Calculated properties

We ran DFT-PBEsol on tetragonal cadmium mercury zinc sulfide (CdHgZn2S4) (space group P-42m) and found that its lowest zone-center optical phonon frequency (negative if imaginary) is 41.28 cm-1.